Computed values

Within r2SCANh, the iron molybdenum oxide FeMoO3 [R-3, no. 148] is found to have a maximum local moment m_max of 3.83 μ_B and a spontaneous magnetization of 0.00 T.
PbVO3 [P4mm] was studied in r2SCAN+U, where its maximum local moment m_max equals 0.71 μ_B, its spontaneous magnetization equals 0.00 T and its ferromagnetic stabilization energy relative to the lowest competing magnetic order equals -16 meV per magnetic atom.
Within r2SCAN, titanium monoantimonide [P6_3/mmc, no. 194] is found to have a maximum local moment m_max of 0.57 μ_B, a spontaneous magnetization of 0.00 T, a magnitude of the spin polarization at the Fermi level of 0.00 % and a ferromagnetic stabilization energy relative to the lowest competing magnetic order of -8 meV per magnetic atom.
Within r2SCAN, La2AlI3 [P4/nmm] (remark: the magnetic order is undecided) is found to have a maximum local moment m_max of 0.22 μ_B, a spontaneous magnetization of 0.04 T, a magnitude of the spin polarization at the Fermi level of 14 % and a ferromagnetic stabilization energy relative to the lowest competing magnetic order of 0.6 meV per magnetic atom.